First-principles data

Q: What does rev-vdW-DF2 give for C in place of one Ni atom 4.2 Å below the Al/Ni-terminated NiAl(110) surface (C relaxes off the site)?
A: The height of C above the clean surface's top atoms is -3.31 Å, the displacement of C from the lattice site is 1.22 Å, the distance from C to the nearest Ni is 1.93 Å, the distance from C to the nearest Al is 2.00 Å, the Bader charge of C is -2.30 e and the largest displacement of a host atom is 0.29 Å.

Task: estimate the rev-vdW-DF2 result for the transition state for diffusion of C into the stepped Mo(321) surface (1.8 C atoms/nm², between its most stable site on the surface and that up to 2.15 Å deep).
Answer: height of C above the clean surface's top atoms -1.08 Å, distance from C to the nearest Mo 1.93 Å and Bader charge of C -1.23 e